DFT results

Crystal & Space group & Case & Theory & Remark & Result \\
\hline
chalcopyrite magnesium germanium diarsenide & - & Ta$_{Ge}$ center, sublattice concentration 1/8 & optB88-vdW & - & net spin moment of the cell 1 μB; largest spin moment on one atom 0.445 μB \\
In4AlSb5 & I-4m2 & (100) surface, 6.9 Å film & PBEsol & - & electron affinity 4.59 eV \\
HInO$_2$ & P2$_1$3 & V$_{H}^{×}$ center, 64-site supercell, all Δμ = 0 relative to the elemental phases & TM & doubtful: it includes the strain energy of another functional's geometry & formation energy 2.30 eV \\
AgTaS$_3$ & Cmcm & - & MS-PBEl & - & density of states within about 0.4 eV of the Fermi level 0.050 states/eV per atom \\
Ta$_5$Mo$_4$ & I4/mmm & - & PBEsol+DMFT & - & largest lasting moment of a d shell in the paramagnet 0.023 μB; largest instantaneous moment of a d shell 1.722 μB; mass enhancement of the quasiparticles 1.038 \\
TiTaSn$_4$ & I4/mcm & Mo$_{Ti}$ center, sublattice concentration 1/4 & PBEsol+DMFT & - & largest lasting moment of a d shell in the paramagnet 0.531 μB; largest instantaneous moment of a d shell 1.828 μB \\
Sc$_2$SbSe & Pnma & (100)-oriented surface, thickness t = 10.2 Å & r2SCAN & - & density of states within about 0.2 eV of the Fermi level 0.579 states/eV per atom \\
cubic Fr2WBr6 & Fm-3m, #225 & - & r2SCAN & - & lattice constant a 10.92 Å; density 5.659 g/cm³; mean distance to the nearest neighbour 2.833 Å; shortest distance between two atoms 2.538 Å \\
TiCo$_5$Al$_4$ & P4/mmm & (101)-oriented surface, thickness t = 5.6 Å & r2SCAN & doubtful & magnetic moment 0.44 μB per atom \\
ScSe & P63/mmc & neutral Sc vacancy, 32-atom cell & r2SCAN & - & density of states within about 0.4 eV of the Fermi level 0.471 states/eV per atom \\
BaMgBiF & P4/nmm & (100)-oriented surface, thickness t = 11.6 Å & PBEsol & - & electron affinity 2.64 eV \\
Sr$_6$InAl & I4/mmm & (100)-oriented surface, thickness t = 14.3 Å & LDA & doubtful: it includes the strain energy of another functional's geometry & surface energy 0.63 J/m² \\
O3-NaTiS2 & R-3m & (11-20) surface, 13.9 Å film & LDA & - & density of states within about 0.2 eV of the Fermi level 0.545 states/eV per atom \\
Ti$_2$MoAu & P4/mmm & (110)-oriented surface, thickness t = 11.3 Å & HSEsol & - & density of states within about 0.2 eV of the Fermi level 0.586 states/eV per atom \\
In$_3$GaAl$_2$P$_6$ & Cm & - & GW (G₀W₀@r²SCAN) & - & calculated band gap 2.19 eV \\
InGa4Al3N8 & Cm & neutral N vacancy (site 2 of 8), 32-atom cell & PBEsol & doubtful: the moment doesn't fit the electron count, so bands are partly filled on this k-mesh & net spin moment of the cell 0.752 μB; largest spin moment on one atom 0.033 μB \\
MgTiTa$_2$O$_8$ & C2 & Nb$_{Ti}$ center, sublattice concentration 1/4 & r2SCAN & - & net spin moment of the cell 1 μB \\
V2Te3 & C2/m & sheet, 1 layer & LDA & - & work function 4.84 eV \\
Cu$_2$STe & P4mm & two-dimensional structure, 3 ML & LDA & - & calculated band gap 0.00 eV \\
FeAlGe & P4/nmm & (001) surface, 21.9 Å film & rev-vdW-DF2 & doubtful: it includes the strain energy of another functional's geometry & surface energy 1.59 J/m² \\
Co$_9$B$_2$Si$_4$ & I$\bar{4}$2m & V$_{Co}^{×}$ center (12-fold site), supercell size: 30 atoms & r2SCAN & - & density of states within about 0.4 eV of the Fermi level 0.547 states/eV per atom; spin polarisation near the Fermi level -23.65 %; net spin moment of the cell 11.02 μB; largest spin moment on one atom 1.030 μB \\
FePt$_2$Sn$_4$ & P$\bar{1}$ & Ni$_{Fe}$ center, sublattice concentration 1/4 & HSE06 & - & density of states within about 0.4 eV of the Fermi level 0.268 states/eV per atom; spin polarisation near the Fermi level 3.00 %; net spin moment of the cell 2.758 μB; largest spin moment on one atom 3.197 μB \\
Ta3Nb2CrC6 & P3m1 & neutral Cr-on-Ta antisite (site 2 of 3), 48-atom cell & HSE12 & - & density of states within about 0.4 eV of the Fermi level 0.213 states/eV per atom; spin polarisation near the Fermi level -8.07 %; net spin moment of the cell 13 μB; largest spin moment on one atom 2.640 μB \\
Ba$_4$MgIn & P4/mmm & - & EV93 & doubtful & density of states within about 0.2 eV of the Fermi level 0.846 states/eV per atom \\
TaVO5 & P4/n & (100) surface, 10.2 Å film & PBEsol & doubtful: the cell's symmetry or starting geometry may have kept it from a lower structure & calculated band gap 1.46 eV \\
In$_2$Ga$_3$N$_5$ & I$\bar{4}$m2 & O$_{N}$ center (site 2 of 3), sublattice concentration 1/25 & r²SCAN+rVV10 & - & substitution energy -1.80 eV \\
Fe$_4$Ir & I4/m & - & PET-OMat-S (machine-learned potential) & - & volume 12.4 Å³ per atom \\
SrMnPdAs$_2$ & I$\bar{4}$m2 & (100)-oriented surface, thickness t = 6.2 Å & PBEsol & - & density of states within about 0.2 eV of the Fermi level 0.625 states/eV per atom; spin polarisation near the Fermi level -28.03 %; largest spin moment on one atom 2.940 μB \\
AlB$_2$N$_2$P & I$\bar{4}$m2 & (100)-oriented surface, thickness t = 5.9 Å & HSE06 & doubtful: the cells may differ in a second way, such as a distortion that only some of them made, so their differences needn't come from the stated change & ionization energy 5.22 eV \\
MgCo4Sn6 & I-42m & (001) surface, 14.0 Å film & N12 & doubtful: it includes the strain energy of another functional's geometry & surface energy 1.32 J/m² \\
ZrCrNi$_4$ & F$\bar{4}$3m & Ta$_{Zr}$ center, sublattice concentration 1/4 & PET-OMat-S (machine-learned potential) & not the ground state & substitution energy 0.64 eV \\
YAu$_2$ & I4/mmm & (001)-oriented surface, thickness t = 4.5 Å & HSE06 & - & work function 4.36 eV \\